Task: estimate the hybrid DFT (HSE06) result for Ge(Ga)–Ca(Ga) in wurtzite GaN (lowest formation energy configuration for each q) (remark: its two charges lie on unlike sites or axes; not checked against measurements).
Answer: charge-state transition level (0/+) referenced to the VBM 0.19 eV, pressure coefficient of the (+1/0) charge transition level with respect to the valence band edge -3 meV/GPa and pressure dependence of the (+1/0) level depth below EC, d(EC − ET)/dP 41 meV/GPa

Q: What does optB88-vdW//rev-vdW-DF2 give for Zr(CH3NCH2)(N(CH3)2)2Cp adsorbed on Al-terminated D023-ZrAl3(110) (remark: the same calculation in rev-vdW-DF2 missed its lab check)?
A: The E_form using solid Zr and CH4, NH3 and H2 gases as references is 6.75 eV.

Q: What does ωB97M-V/SMD//B3LYP-D4 give for hydrolytic Si–O scission aided by NH3(aq) in the Si(CH3)2(OH)-OSiH3 cluster representing a low-k SiCOH dielectric (3 extra explicit H2O, [etchant] = 1 M, associative pathway) (remark: this method missed its lab check)?
A: The electronic energy of the pre-reaction complex with respect to the separated reactants is -35.7 kJ/mol, the E_elec rel. to isolated reactants (TS1, Si-O formation/H transfer) is 16.2 kJ/mol, the electronic energy ΔE of the addition intermediate referenced to the free reactants is 4.1 kJ/mol, the ΔE(TS2, Si–O cleavage) relative to separated reactants is 8.2 kJ/mol and the electronic energy change from the isolated reactants to the product complex is -40.0 kJ/mol.

Task: estimate the HSE06 on r²SCAN geometries result for an O atom (bonded to 1 In and 3 Zn; 2.61 Å from the defect) at interstitial H (charge -1; as H on metal; nearest metals Zn at 1.6 Å, Zn at 2.4 Å, Zn at 2.4 Å, Zn at 2.7 Å and Zn at 3.2 Å) in amorphous In-Zn mixed oxide with a molar In-to-Zn ratio of 1:3 (remark: such values missed their lab check; a learned potential made the glass; usually not the lowest form at this charge; includes a lasting rearrangement of the glass; the sign means little, as η is near 1).
Answer: nuclear quadrupole coupling constant C_Q of ¹⁷O -1.96 MHz

Q: What does DFT-PBEsol give for monoclinic (P21/c) Hf0.5Zr0.5O2 with Ag on 6.25% of the cation sites and compensating vacancies on 4.69% of the O sites (stress-free, one quasi-random Hf15Zr15Ag2O61 cell) (remark: not checked against measurements)?
A: The direction-averaged optical permittivity is 5.13.

Q: What does hybrid DFT (HSE06) give for a Bi(Se) center in rocksalt PbSe (each chemical potential set to the energy per atom of the pure element) (remark: not checked against measurements)?
A: The formation energy (EF = Eg/2) is 2.08 eV, the most stable charge state with the Fermi level at midgap is -1 e, the formation energy E_f of the defect with charge 0 for a Fermi level at the top of the valence band is 2.29 eV and the formation energy E_f of the defect with charge -1 for a Fermi level at the top of the valence band is 2.44 eV.

Q: What does PBEsol on HSE06 geometries give for Ca on Al's site in α-Al2O3 [R-3c] (charge +2, spin 3/2, about C3 symmetry, nucleus: Ca with 6 O at 2.16 to 2.27 Å, part of the defect, 4.12 Å from the atom with the most spin) (remark: the ground state is unsure; the isotropic part lacks core polarization)?
A: The A_iso(⁴³Ca) is -6.46 MHz and the anisotropic ⁴³Ca hyperfine constant b (A∥ = a + 2b) is 0.78 MHz.

Q: What does DD-PBE0 on HSE06 geometries give for Hf on La's site next to interstitial H in hexagonal La2O3 [P-3m1] (charge -1, spin 1/2, about Cs symmetry, nucleus: Hf with 5 O at 2.05 to 2.12 Å and 1 H at 2.10 Å, part of the defect, 4.13 Å from the atom with the most spin) (remark: a lower, rearranged state exists; the cell is far too small for this state)?
A: The ∫(ρ↑ − ρ↓) dV over the atom's Voronoi cell is 0.003 electrons.

Q: What does RPBE//r²SCAN+rVV10 give for the ligand transfer O* + CCl4 → O-CCl3* + Cl*, which hands Cl to a top Ga atom (originally bonded to 3 O) on β-Ga2O3 (010), clean surface (surface unit cell of 1.37 nm²) (remark: not checked against measurements; includes a rearrangement of the surface; its electronic state is in doubt; the path was followed in a higher electronic state; the surface is metastable, as it has a lower form)?
A: The activation barrier in the reverse direction is 2.72 eV.

Q: What does DFT-PBEsol give for (Ca, Zr)-codoped w-GaN with Ca on 8.33% and Zr on 8.33% of cation sites ((0001) film with εxx = εyy = +2% in the film plane, one Ga40Ca4Zr4N48 SQS supercell, all dipoles reversed together via the layered hexagonal structure) (remark: not checked against measurements)?
A: The polarization switching barrier is 320.8 meV per formula unit, the energy of the switched state referenced to the as-built state, dopants staying on the same sites is 10.2 meV per formula unit and the Ps along c (ΔP/2) is 114.3 μC/cm².

Task: estimate the DFT (r2SCAN) result for an O atom (bonded to 2 In and 1 Ga; to 3 In and 1 Ga without the defect; 2.19 Å from the defect) at interstitial H (charge -1; as a hydroxyl; nearest metals In at 2.6 Å, In at 2.6 Å, Ga at 2.8 Å, Ga at 2.9 Å and In at 2.9 Å) in amorphous In-Ga mixed oxide with a molar In-to-Ga ratio of 2:1 (remark: such values missed their lab check; a learned potential made the glass; it may ionize in a larger cell; metals trap two of the electrons, and in HSE06 such forms are almost never as stable as charge +1; includes a lasting rearrangement of the glass).
Answer: nuclear quadrupole coupling constant C_Q of ¹⁷O 4.36 MHz and quadrupolar asymmetry parameter ηQ 0.59

Q: What does DFT (r2SCAN) give for Ga(Si)–B(Si) in 4H-SiC (4H polytype, charge -1, C1 symmetry, local vibrational mode: the 2nd highest of 3, in a phonon gap) (remark: its lab check passed, but had no case like this)?
A: The harmonic frequency is 672 1/cm, the ω_harm (96-site cell, 1 k-point) is 684 1/cm and the mode wavenumber in the harmonic approximation (defect B as B-10 rather than B-11) is 678 1/cm.

Q: What does PBEsol on r²SCAN geometries give for N on O's site (4.0 Å into the orthorhombic Hf0.5Zr0.5O2 from the electrode's outer plane that the polarization points towards; nearest its centre are N at 0.0 Å, Hf at 2.0 Å and Zr at 2.1 Å) in a stack of orthorhombic Hf0.5Zr0.5O2 between TiN(111) electrodes with 5.6 more O per nm² (remark: atoms' shifts narrowly missed their lab check; one small model of the interface; the oxide has a head-to-head domain wall)?
A: The defect-induced initial-state O 1s core-level shift for one atom 3.4 Å from the defect center is -0.04 eV, the defect-induced initial-state O 1s core-level shift for one atom 3.5 Å from the defect center is -0.13 eV and the defect-induced initial-state O 1s core-level shift for one atom 3.6 Å from the defect center is -0.15 eV.

Q: What does DFT (r2SCAN) give for interstitial H in zinc-blende ZnSe [F-43m] (net spin 1 μB at charge 0 and 0 μB at charge -1) (remark: one charge is never the lowest (negative U); one vibration describes it poorly; such values missed their lab check)?
A: The effective phonon energy at charge 0, 0/-1 configuration coordinate is 12 meV, the HR factor, q = -1, starting at the q = 0 geometry is 51 and the effective phonon energy at charge -1, 0/-1 configuration coordinate is 19 meV.

Q: What does DFT (r2SCAN) give for an O atom (bonded to 1 In and 2 Ga; 3.44 Å from the defect) at an O vacancy (charge +2; the missing O was bonded to 2 Ga and 1 Zn; nearest metals Ga at 2.0 Å, Ga at 2.3 Å, Ga at 2.6 Å, Zn at 2.7 Å and In at 3.4 Å) in amorphous In-Ga-Zn oxide (In:Ga:Zn = 1:4:1) (remark: not checked against measurements; a learned potential made the glass; includes a lasting rearrangement of the glass; without the cell's charged background, about 0.2 eV higher per unit of positive charge; with the core hole its sign may differ)?
A: The initial-state contribution to the O 1s binding energy shift from the average over O atoms in the defect-free film is 0.08 eV and the initial-state O 1s core-level binding energy shift relative to the same atom in the defect-free structure is 0.05 eV.

Q: What does PBEsol on r²SCAN geometries give for an additional nickel atom in the amorphous Zr2Al2O7 matrix (charge state 0, averaged over cells) (remark: not checked against measurements; a learned potential made the glass; charge or spin leaves the guest in some cells; an electronic state is unsure)?
A: The barrier to diffuse 10 Å from its lowest-energy site is 1.66 eV.